[r2SCAN] InGaZnO4 quenched into the amorphous state at 270 K ps⁻¹, In atom (neighbours O at 2.04, 2.08, 2.08 and 2.09 Å; nearest metal In at 3.12 Å; 2.55 Å from the defect) at interstitial H (charge +1; as a hydroxyl; nearest metals Zn at 2.4 Å, In at 2.6 Å, Ga at 2.6 Å, In at 2.8 Å and In at 2.9 Å) (remark: not checked against measurements; a learned potential made the glass; without the cell's charged background, about 0.2 eV higher per unit of positive charge; with the core hole its sign may differ): initial-state In 1s binding energy relative to the average for indium in the defect-free film = 0.53 eV, initial-state In 1s core-level binding energy shift relative to the same atom in the defect-free structure = 0.51 eV